Calculated properties

W2Nb [Cmcm] was studied in rMS-RPBEl, where its density of states within about 0.2 eV of the Fermi level equals 0.413 states/eV per atom.